compound; symmetry; system; theory; remark; result
LaIrSi; P213; -; DFT (r2SCAN); -; "shear modulus 23 GPa; Young's modulus 66 GPa"
ScRh3Ir2; R-3m; -; r²SCAN, from the optical spectrum; -; plasma energy of the free electrons 5.52 eV
Cu3ScSe3; R-3; -; self-consistent phonons (a learned potential corrected by r²SCAN, on DFT's structure as the potential relaxed it when warm); -; "volume at 300 K by SCPH in a potential corrected to r2SCAN 18.80 Å³ per atom; anharmonicity σ at 300 K by SCPH in a potential corrected to r2SCAN 0.37; anharmonicity σ, without zero-point motion, at 300 K by SCPH in a potential corrected to r2SCAN 0.37"
Ga2GeO5; C2/m; compare: mixture; LDA against the same mixture; -; energy in LDA above the mixture of its competing phases 36 meV per atom
Y2GeSi2; Immm; -; r²SCAN with the coupling to phonons; -; Sommerfeld coefficient γ in r2SCAN 3.79 mJ/(mol K²)
LaCoBeSi2; I4mm; -; DFT (r2SCAN); -; magnetic moment 0.00 μB/atom
MgIn2Se4; P-1; gap: HSE06, wavelength: 1550, thickness: 500; r²SCAN with independent particles and HSE06's gap, where absorption reaches 1 per μm; by direct transitions alone, 0.22 eV above the indirect gap; photon energy at which absorption reaches 1 per μm 2.10 eV
Na2UO4 (sodium monouranate); Cmmm; -; DFT (r2SCAN); -; computed least direct gap 2.28 eV
K3Pd2AuH7; Pmmm; -; r²SCAN+rVV10; -; computed band gap 0.00 eV
6H hexagonal perovskite barium metagermanate; -; -; hybrid DFT (HSE06); -; computed least direct gap 2.53 eV
Li2Tl2SiO4; C2; gap: G0W0, wavelength: 589, thickness: 500; r²SCAN with independent particles and G0W0's gap, at long wavelengths; -; "long-wave refractive index by independent particles 1.92; long-wave birefringence by independent particles 0.087"
Ta4SiP; P4/mcc; -; PBEsol with the coupling to phonons; -; Sommerfeld coefficient γ 16.62 mJ/(mol K²)